Simulation summary

According to DD-PBE0 on HSE06 geometries, Sr on Zr's site next to Ta on Zr's site in monoclinic ZrO2 (P21/c) (charge -2, spin 1/2, about C1 symmetry, nucleus: Zr with 7 O at 2.06 to 2.27 Å, 3.42 Å from the atom with the most spin) (remark: hardly checked against measurements for such a metal; the isotropic part is numerically unsure by about 3 MHz; the isotropic part lacks core polarization) has an a_iso(⁹¹Zr) of -11.4 MHz. According to r2SCAN on HSE06 geometries, an Y–H defect pair (Y_{Hf}–H_{i}) in ordered Hf0.5Zr0.5O2 (No. 7) (polar orthorhombic phase, Hf and Zr in alternate (001) planes, charge +1, spin 1/2, about C1 symmetry, nucleus: Zr with 7 O at 2.06 to 2.24 Å, 2.16 Å from the atom with the most spin) (remark: the isotropic part is numerically unsure by about 3 MHz; the isotropic part lacks core polarization; in a test radical the isotropic part was over 25% off the all-electron value) has an a_iso(⁹¹Zr) of 11.0 MHz.